{"formula": "stibnite antimony trisulfide", "sg": "Pnma, orthorhombic", "case": "interstitial Ar atom", "xc": "r2SCAN+rVV10", "distance from the Ar atom to its nearest neighbour, S (charge 0) [Å]": 2.92, "distance from the Ar atom to its nearest neighbour, S (charge -2) [Å]": 2.95}